TS for gas-phase protolytic ligand exchange between MoF6 and CH3CH(CH3)OH forming Mo(CH3CH(CH3)O)F5 with release of HF, singlet reaction channel
functional: ωB97X-D3(BJ)
H-F distance (forming bond): 1.09 Å
Mayer bond order of the forming H-F bond: 0.58

product complex (PC) for RuF5 + N2H4 → Ru(NH2NH)F4 + HF (protolysis, gas phase), on the quartet potential energy surface
functional: ωB97X-D3(BJ)
remark: spin-contaminated
r(H–F) for the bond made in the reaction: 0.96 Å
Mayer bond order of the H–F bond formed in the reaction: 0.87

product complex (PC) for RuOF4 + N2H4 → RuO(NH2NH)F3 + HF (protolysis, gas phase), singlet state
functional: ωB97X-D3(BJ)
remark: spin-contaminated
r(H–F) for the bond made in the reaction: 0.99 Å
Mayer bond order of the H–F bond formed in the reaction: 0.81

entrance-channel complex of the protolysis TiF4(g) + (CH3)3CNH2(g) → Ti((CH3)3CNH)F3(g) + HF(g), singlet state
functional: ωB97X-D3(BJ)
r(H–F) for the bond made in the reaction: 2.47 Å
Mayer bond order of the H–F bond formed in the reaction: 0.00